Calculated properties

formula & case & method & remark & harmonic wavenumber [cm^-1] \\
\hline
α-cristobalite SiO$_2$(101) surface with 4.9 single silanol groups per nm² & band of the Si-O stretch of OH bonded to La and Si (one mode per cell) at the reacting site after the step La-O-H* + Hf(NMe2)4 → La-O-Hf(NMe2)3* + HNMe2 (earlier: LaCp3 binds at O-H and loses Cp as CpH, then H2O replaces the grafted group's Cp with OH, releasing CpH (twice)), lateral cell size 1.6 nm² & DFT (PBEsol) & such values missed their lab check in r2SCAN+rVV10; another conformer than in r2SCAN+rVV10; other bonds also changed, which the equation doesn't show; the product may have lower forms & 861 \\